| Formula | System | Method | Remark | Result |
|---|---|---|---|---|
| non-crystalline Si3N4 with 4.3 surface NH2 and 4.3 surface NH per square nanometer | reaction [C5H7O2]* + MoO2Cl2 → Cl* + [C5H7O2]MoO2Cl at a full inhibitor layer of acetylacetone (enol) (bound by Hacac + NH2* → C5H7O2* + NH3; 3.4 per nm²), less one molecule per cell,, surface cell area 1.16 nm², p = 10 Pa | transition-state theory on rev-vdW-DF2//r²SCAN+rVV10 | not checked against measurements; its edge-sharing tetrahedra may be unusually reactive; one patch of a glass that a learned potential made; the slab has a lower form; with estimated vibrations | common logarithm of the forward reaction rate coefficient (per second, from the adsorbed state) at 400 °C -6.3 |
| amorphous SiO2 with 4.1 OH per nm² | reaction Ru(tmm)(CO)3 → Ru(tmm)(CO)2* + CO (Ru(tmm)(CO)3 = tricarbonyl(trimethylenemethane)ruthenium) at a full inhibitor layer of butyltrihydroxysilane (bound by Si(nBu)(OH)3 + H* → SiC4H11O2* + H2O; 2.8 per nm²), 1.45 nm² cell, gas at 10 Pa | transition-state theory on rev-vdW-DF2//r²SCAN+rVV10 | not checked against measurements; from a constrained structure, not a true saddle; one patch of a glass that a learned potential made; the slab has a lower form; with estimated vibrations | common logarithm of the forward reaction rate coefficient (per second, from the adsorbed state) at 250 °C -22.0 |